DFT results

DFT-r2SCAN run on Ba₃CaGeN₄ (P2₁3, No. 198) finished: net magnetization = 0.00 Bohr magnetons per atom
r2SCAN+rVV10 run on Mn₂Rh₂S₅ (P-4m2, No. 115) finished: net magnetization = 0.00 Bohr magnetons per atom